Computed values

At the TPSS level, Nb3VSi2C2 in P3m1 shows a theoretical energy band gap of 0.00 eV.
According to PET-OMat-S (machine-learned potential), cubic NbMnRuIr in F-43m ((111) plane strained biaxially by +0.5%) has an atomic volume of 15.4 A^3/atom.
According to r²SCAN, cubic TaRuFe4 in F-43m (remark: doubtful) has a modulus of rigidity (Hill average) of 100.9 GPa, a Hill Young's modulus EH of 259.0 GPa, an elastic constant C11 of 322.9 GPa, an elastic constant C12 of 137.3 GPa, an elastic constant C44 of 106.7 GPa and a νH of 0.283.
At the DD-r²SCANH level, monoclinic CaS2 in C2/c shows a theoretical energy band gap of 2.69 eV.
According to r²SCAN+D3(BJ), rhombohedral Zn2SiGeSe6 in R3 has a ρ of 5.361 g/cm³, a mean nearest-neighbour distance of 2.398 Å, an a-axis lattice constant of 6.364 Å, a unit-cell parameter c of 18.69 Å, a mean Ge–neighbor distance (6 nearest neighbors) of 2.553 Å and a mean Si–neighbor distance (6 nearest neighbors) of 2.472 Å.
According to r²SCAN+rVV10, triclinic Ga2Si4O11 in P-1 has a CBM effective mass of 0.50 m_e.
According to GGA-PBEsol, monoclinic Ga2AlN2As in Cm has a DOS within ~0.2 eV of EF of 0.078 states/eV per atom, a modulus of rigidity (Hill average) of 69.24 GPa, a Hill Young's modulus EH of 176.6 GPa, a νH of 0.275, an estimated Vickers hardness (empirical correlation) of 10.46 GPa and a polycrystalline P-wave velocity of 6.493 km/s.
According to DD-RSH-CAM, GaAl5N6 in P3m1 (-3% uniaxial strain along [0001]) has a theoretical energy band gap of 5.07 eV.
At the HSEsol+SOC level, Pt7In in Fm-3m (remark: doubtful) shows a DOS within ~0.2 eV of EF of 0.693 states/eV per atom.
According to r²SCAN, orthorhombic LaPdCo4 in Cmmm has a DOS within ~0.2 eV of EF of 0.623 states/eV per atom, a spin polarisation in the vicinity of the Fermi level of -58.29 % and a maximum local spin moment of 1.863 μB.
According to WC, tetragonal MgIn2Se4 in I422 has a ΔEf of -0.53 eV/atom.
According to rMS-RPBEl, monoclinic YAgSSe in P21 has a theoretical lowest direct band-gap energy E_dir of 1.285 eV.